Computed values

Within r2SCAN+rVV10, ordered Si0.75Ge0.25O2 (P3, no. 143) is found to have a hole mass (harmonic mean over directions) of 1.931 m_e.
Within DFT-PBE, In2Al2As2SbP (Pm) (remark: doubtful) is found to have a hole mass (harmonic mean over directions) of 0.363 m_e.
Within LAK, BaClP (Cc, no. 9) is found to have a hole mass (harmonic mean over directions) of 1.240 m_e.
A free-standing 2D crystal of ordered HfS1.5Se0.5 (Cm, no. 8) (number of layers: 1) was studied in DFT (LDA), where its hole mass (harmonic mean over directions) equals 0.201 m_e.
Within WC, ordered AlP0.5As0.5 (R3m, no. 160) is found to have a hole mass (harmonic mean over directions) of 0.274 m_e.
Within DFT (r2SCAN), ordered CdSe0.8Te0.1S0.1 (C222, no. 21) is found to have a hole mass (harmonic mean over directions) of 0.229 m_e.
Within revPBE, ordered Cs2Te2.5Se0.5 (Cm, no. 8) is found to have a hole mass (harmonic mean over directions) of 1.985 m_e.
Within GLLB-SC, Hf3S5Se (P31m, no. 157) is found to have a hole mass (harmonic mean over directions) of 0.638 m_e.
Within revTPSS, a free-standing 2D crystal of ordered PbSe0.625S0.375 is found to have a hole mass (harmonic mean over directions) of 0.150 m_e.
ordered Al0.5In1.5O3 (R3, no. 146) was studied in DFT (r2SCAN), where its hole mass (harmonic mean over directions) equals 2.235 m_e.
Ga8AlInAs10 (P-4) was studied in DFT-PBEsol, where its hole mass (harmonic mean over directions) equals 0.072 m_e and its energy of mixing from Ga4AlAs5 and Ga4InAs5 in the I-4 structure equals 1.804 meV/atom.
Y4MgZnSe8 (F-43m) was studied in DFT-PBE, where its hole mass (harmonic mean over directions) equals 0.415 m_e, its shear modulus (Hill average) equals 20.90 GPa, its Young's modulus (Hill average) equals 55.46 GPa, its highest zone-centre vibration of the computed cell equals 245.5 cm⁻¹, its energy of mixing from Y2ZnSe4 and Y2MgSe4 in the Fd-3m structure equals 1.233 meV/atom and its Poisson's ratio (Hill average) equals 0.327.
Within DFT (LDA), a free-standing 2D crystal of FISr (P4/nmm, no. 129) (number of layers: 1) (remark: doubtful) is found to have a hole mass (harmonic mean over directions) of 0.784 m_e.
As5O12Sb3 (P1, no. 1) was studied in PBE+D3(BJ), where its hole mass (harmonic mean over directions) equals 2.853 m_e and its energy of mixing from As2O3 and Sb2O3 in the P21/c structure equals 5.307 meV/atom.
Al6NP2As3 (Cm) was studied in DFT (LDA), where its hole mass (harmonic mean over directions) equals 0.315 m_e.
Within DFT-PBE, AsPS6Zr (Pm, no. 6) (remark: doubtful) is found to have a hole mass (harmonic mean over directions) of 0.974 m_e.
ordered BaTe0.5S2.5 (Cmm2, no. 35) was studied in DFT-PBEsol, where its hole mass (harmonic mean over directions) equals 0.726 m_e, its shear modulus (Hill average) equals 28.54 GPa, its Young's modulus (Hill average) equals 69.47 GPa, its highest zone-centre vibration of the computed cell equals 428.4 cm⁻¹, its Poisson's ratio (Hill average) equals 0.217 and its longitudinal speed of sound in a polycrystal equals 4.085 km/s.
ordered Ba0.5Sr0.5Zr0.5Ti0.5O3 (F-43m, no. 216) was studied in DFT-PBEsol (remark: doubtful), where its hole mass (harmonic mean over directions) equals 1.197 m_e.
ordered In0.5Ga0.5Se0.5Te0.5 (R3m, no. 160) was studied in PBE+D3, where its hole mass (harmonic mean over directions) equals 0.127 m_e.
Within DFT-PBE, the indium gallium aluminum nitride In2Ga3AlN6 (Pm, no. 6) is found to have a hole mass (harmonic mean over directions) of 0.283 m_e.
Within DFT (r2SCAN), Hf2O12Pb4SnTi (I4mm, no. 107) is found to have a hole mass (harmonic mean over directions) of 0.622 m_e and an energy of mixing from Pb2HfTiO6 and Pb2HfSnO6 in the P4mm structure of 0.628 meV/atom.
Within PW91, Ge3Si2Sn (Imm2, no. 44) (remark: doubtful: the gap is so narrow that the bands may be inverted) is found to have a hole mass (harmonic mean over directions) of 0.079 m_e.
Within r2SCAN+D3(BJ), a free-standing 2D crystal of ordered SnS1.5Se0.5 (C2/m, no. 12) (2-layer-thick film) is found to have a hole mass (harmonic mean over directions) of 0.381 m_e.
A free-standing 2D crystal of MoSSe (Cm, no. 8) (2-layer-thick film) was studied in r2SCAN+D3(BJ), where its hole mass (harmonic mean over directions) equals 1.202 m_e.